First-principles data

Formula & Space group & System & Method & Result \\
\hline
Pb4S4Se3Sn3 & Cm & sulfur-site chlorine (Cl(S)) (site 3 of 4), 1-in-12 replacement & LDA & calculated ε(lowest unoccupied) − ε(highest occupied) 0.000 eV \\
TiVO3 & P21/m & - & PBEsol & magnetization M 0.1 μB/atom \\
BiPtSe & P2_13 & (001) facet, 9.7 Å thick layer & MS-PBEl & electronic DOS in a window of about ±0.2 eV centered on the Fermi energy 0.408 states/eV per atom \\
La6NO5 & C2/m & (010) facet, 5.4 Å thick layer & r2SCAN+rVV10 & electronic DOS in a window of about ±0.2 eV centered on the Fermi energy 0.777 states/eV per atom \\